DFT results

At the the study of doping limits (r²SCAN, against HSE06's band edges) level, ordered Ga0.75Al0.25N in Cm shows an n-type doping limit below the CBM of -0.84 eV, an EF − EV at the p-type doping limit of 0.30 eV and a minimum of the electron and hole doping limits of -0.84 eV.

According to r²SCAN, CaPt3Cu2 in P6/mmm has an elongation ratio of the Wulff shape of 1.1, a flatness of the equilibrium crystal shape of 1, a dominant facet family's share of the equilibrium crystal shape (ECS) area of 27 %, an average surface energy of the equilibrium crystal shape of 1.58 J/m2, a formation energy E_f of 5 nm NPs of -0.358 eV atom⁻¹ and a sphericity Ψ of the equilibrium particle shape of 0.98.

At the G0W0 from r²SCAN level, ScGaO3 in P6_3cm shows a bandgap calculated with G0W0 of 5.57 eV.

At the r²SCAN+rVV10 level, a (012)-oriented surface of HfNi3 in Pmmn (no spin) shows a work function φ of 4.15 eV.

According to DD-r²SCANH with spin-orbit coupling, ordered Cd0.8Zn0.2Te in I-4 has a difference between the lowest direct and fundamental band gaps (E_dir − Eg) in DD-r2SCANH of 0.00 eV.

According to r²SCAN, Ta4NiAl in P4/nbm has a net magnetization of 0.00 μB/atom.

At the r²SCAN+rVV10 level, La(CN2)Cl in P21/m shows a bulk modulus of 86 GPa.

At the r²SCAN level, LaYTe3 in Cmcm shows a volume of 34.2 Å³ per atom.

At the r²SCAN, against HSE06's band edges level, interstitial cobalt in AgAsS in Pnma shows an EC − ED of 0.56 eV and a min(ET − EV, EC − ET) for the deepest defect level of 0.04 eV.

According to r²SCAN, a (20-1)-oriented surface of Rh3Te4 in C2/m has a work function φ of 4.71 eV.

According to r²SCAN, ordered Hf0.5Zr2.5N2 in C2/m has a volumetric mass density of 7.93 g/cm^3, a formation energy ΔEcp relative to the most competing phases of 52 meV per atom, a crystal binding energy relative to isolated atoms of 6.96 eV atom⁻¹ and a total DOS at the Fermi energy of 0.48 per eV per atom.

According to HSE, Bi2Se2S in R-3m has a theoretical smallest valence-to-conduction band separation at the same k-point of 0.87 eV.

At the r²SCAN+rVV10 level, BaZnS2 in Pnma shows a volumetric mass density of 4.53 g/cm^3, a formation energy ΔEcp relative to the most competing phases of 27 meV per atom and a crystal binding energy relative to isolated atoms of 4.20 eV atom⁻¹.

At the HSE level, BiScS3 in Pnma shows a theoretical smallest valence-to-conduction band separation at the same k-point of 2.24 eV.

According to r²SCAN, RbDyO2 in R-3m has an E_f of -2.98 eV atom⁻¹.

At the r²SCAN+rVV10 level, calcium monohydride in P4/nmm shows an elongation ratio of the Wulff shape of 1, a flatness of the equilibrium crystal shape of 1.01, an average surface energy of the equilibrium crystal shape of 0.56 J/m2 and a formation energy E_f of 5 nm NPs of -0.396 eV atom⁻¹.

According to r²SCAN, LaCuIn5 in P4/mmm has an E_f of -0.35 eV atom⁻¹.

At the r²SCAN level, Gd(SeO3)Cl in Pnma shows a volume of 19.2 Å³ per atom.

At the r²SCAN level, Zr5Sn3B in P6_3/mcm shows a bulk modulus of 116 GPa.

According to r²SCAN, YAu6Si2 in P4/mmm has a volume of 18.1 Å³ per atom.

At the r²SCAN level, a (100)-oriented surface of YMn8Fe4 in Cm shows a surface energy σ of 1.90 J/m2.

At the r²SCAN level, Ti5Rh6Cu in Immm shows a net magnetization of 0.00 μB/atom.

According to r²SCAN, Zr3Ni in Cmcm has an E_f of -0.22 eV atom⁻¹.

At the r²SCAN level, a (110)-oriented surface of RhAuBe2 in Fm-3m shows a surface energy σ of 1.67 J/m2.